First-principles data

Q: What does PBEsol give for CaMgSe2 [P4/mmm]?
A: The mean long-wavelength refractive index is 2.573.

Task: estimate the PBEsol result for MgV2O6 (magnesium metavanadate) [C2/m] (+1.6% biaxial strain parallel to (001)).
Answer: mean long-wavelength refractive index 2.013

Q: What does PBEsol give for LiYTe2 [P3m1]?
A: The mean long-wavelength refractive index is 2.752.

Q: What does PBEsol give for Ca4AsPO [I4mm]?
A: The mean long-wavelength refractive index is 2.804.

Q: What does PBEsol give for InAsS4 [I-4]?
A: The mean long-wavelength refractive index is 2.510 and the signed birefringence (n_ε − n_ω) is 0.090.

Q: What does PBEsol give for strontium calcium selenide (SrCa2Se3) [P-3m1]?
A: The mean long-wavelength refractive index is 2.390 and the signed birefringence (n_ε − n_ω) is 0.004.

Task: estimate the PBEsol result for Al3PAs2 [P3m1].
Answer: mean long-wavelength refractive index 3.018 and signed birefringence (n_ε − n_ω) -0.002

Task: estimate the PBEsol result for cesium calcium magnesium antimonide (Cs2CaMgSb2) [P-4m2].
Answer: mean long-wavelength refractive index 2.678

Task: estimate the PBEsol result for Al5As4Sb [I-4].
Answer: mean long-wavelength refractive index 3.195

Task: estimate the PBEsol result for Al7P2As5 [R3m].
Answer: mean long-wavelength refractive index 3.023 and signed birefringence (n_ε − n_ω) -0.001

Task: estimate the PBEsol result for strontium calcium antimonide (SrCa2Sb2) [P-3m1].
Answer: mean long-wavelength refractive index 2.880

Task: estimate the PBEsol result for SrMgTe2 [R-3m].
Answer: mean long-wavelength refractive index 2.725 and signed birefringence (n_ε − n_ω) 0.029

Q: What does PBEsol give for InAlB2N4 [Pm]?
A: The mean long-wavelength refractive index is 2.434.

Task: estimate the PBEsol result for ScNiAs [F-43m].
Answer: mean long-wavelength refractive index 4.176 and signed birefringence (n_ε − n_ω) 0.000

Task: estimate the PBEsol result for ScSi2NbO8 [I-4m2].
Answer: mean long-wavelength refractive index 2.168 and signed birefringence (n_ε − n_ω) 0.064

Q: What does r2SCAN give for calcium tin sulfide (Ca2SnS3) [Immm]?
A: The mean long-wavelength refractive index is 2.817.